DFT results

Ta4MoCr (P4/mmm), (110) surface, 4.5 Å film by HSE03 → WF 4.61 eV
Sn3 Y5 (No. 193), Zn-for-Sn substitution (Zn_Sn), 1 in 12 by HSE → substitution energy E_sub 1.82 eV
Cd1 Mg1 Se4 Zn2 (No. 8), (010) surface, 10.3 Å film by HISS → computed lowest direct band-gap energy E_dir 3.154 eV
Mg1 O10 V4 (No. 2), Mo-for-vanadium substitution (Mo_V) (4-fold site), 1 in 8 by HSE (remark: doubtful: the result may owe much to the strain of another method's geometry) → computed largest eigenvalue gap in the neighborhood of the Fermi level 1.144 eV, computed ε(lowest unoccupied) − ε(highest occupied) 1.144 eV
Ge1 Si3 Sn2 (No. 156), Pb-for-Si substitution (Pb_Si) (site 5 of 6), 1 in 18 by HSE (remark: doubtful: it includes the strain energy of another functional's geometry) → substitution energy E_sub 0.89 eV
Co1 Cu3 Ti4 (No. 99), Ag-for-Cu substitution (Ag_Cu) (next to 2 Co, 6 Cu and 6 Ti), 1 in 12 by GGA-PBEsol → D(E) averaged from about 0.4 eV below to about 0.4 eV above EF 0.897 states/eV per atom
In3 Pd2 (No. 164), Ta-for-Pd substitution (Ta_Pd), 1 in 12 by GGA-PBEsol (remark: doubtful) → substitution energy E_sub 2.86 eV
Chevrel-phase Mo3S4, O-for-S substitution (O_S) (4-fold site), 1 in 16 by HSE (remark: doubtful: the cell isn't fully relaxed) → computed largest eigenvalue gap in the neighborhood of the Fermi level 0.485 eV, computed ε(lowest unoccupied) − ε(highest occupied) 0.000 eV; vs experiment: undoped Mo3S4 (Mo6PbS8 type, R-3): band gap 0 eV (a metal, no gap)
As1 Sn2 Te1 (No. 160), Al-for-As substitution (Al_As), 1 in 7 by GGA-PBEsol → D(E) averaged from about 0.4 eV below to about 0.4 eV above EF 0.392 states/eV per atom
Au1 Ca1 Ga1 (No. 44), (100) surface, 6.7 Å film by GGA-PBEsol → D(E) averaged from about 0.2 eV below to about 0.2 eV above EF 0.698 states/eV per atom
As2 Ca6 Ni1 (No. 189), (10-10) surface, 6.8 Å film by HSE (remark: doubtful: it includes the strain energy of another functional's geometry) → surface formation energy 0.49 J/m^2
CoAg3Cu2 (C2/m) by HSE → net spin moment 0.32 μB/atom
RbVBr3 (P63/mmc), neutral Rb vacancy, 30-atom cell by PBEsol+U → total spin magnetic moment of the cell 17 μB, highest spin magnetic moment among all atomic sites 2.484 μB
KBiO2 (C2/c), (100) surface, 15.9 Å film by DFT-LDA → ionization energy 5.47 eV
Cd1 Mg1 O4 Zn2 (No. 119) by GGA-PBEsol → elastic modulus C33 264.5 GPa, elastic modulus C44 79.22 GPa, νH 0.317, polycrystalline longitudinal sound velocity 6.279 km s⁻¹, aggregate shear-wave velocity VS 3.252 km s⁻¹, Debye temperature ΘD from the average sound velocity 493.8 K
Zr3VIn2C2 (P3m1), (11-20) surface, 6.5 Å film by DFT-LDA → D(E) averaged from about 0.2 eV below to about 0.2 eV above EF 0.751 states/eV per atom